Simulation summary

| compound | space group | method | ħω_p [eV] | √⟨v_F²⟩ [×10⁵ m/s] | figure of merit ρ0λ [×10⁻¹⁶ Ω m²] | smallest intraband plasma frequency [eV] | max. plasma freq. [eV] | figure of merit ρλ along the optimal transport axis [×10⁻¹⁶ Ω m²] |
|---|---|---|---|---|---|---|---|---|
| Si6 Sr1 Y2 | P6/mmm | r2SCAN | 5.28 | 6.60 | 12.6 | 4.00 | 5.82 | 10.7 |
| Ga6 In1 Mg6 | Immm | r2SCAN | 7.24 | 10.1 | 10.2 | 5.75 | 8.05 | 8.70 |
| Ga4 Sc2 Y1 | I4/mmm | r2SCAN | 4.30 | 4.59 | 13.4 | 4.14 | 4.59 | 13.4 |
| NiRhPt | Cmcm | r2SCAN | 6.19 | 4.32 | 6.70 | 5.27 | 6.75 | 5.60 |